Computed values

formula	symmetry	system	functional	remark	isotropic component of the ¹⁷⁷Hf hyperfine tensor [MHz]	dipolar ¹⁷⁷Hf hyperfine coupling constant T (A∥ = a<sub>iso</sub> + 2T) [MHz]
baddeleyite-type hafnium(IV) oxide	-	B<sub>i</sub> center, charge +2, spin 1/2, about C1 symmetry, nucleus: Hf with 7 O at 2.05 to 2.27 Å, 2.91 Å from the atom with the most spin	DD-PBE0 on HSE06 geometries	this charge is never the stable one; the isotropic part lacks core polarization	21.6	5.85
monoclinic hafnium zirconate (HfZrO<sub>4</sub>)	Pc	Si<sub>Hf</sub> center, polar orthorhombic phase, Hf and Zr in alternate (001) planes, charge -1, spin 1/2, about C1 symmetry, nucleus: Hf with 7 O at 2.11 to 2.26 Å, 3.28 Å from the atom with the most spin	PBEsol on HSE06 geometries	the isotropic part lacks core polarization	10.7	0.89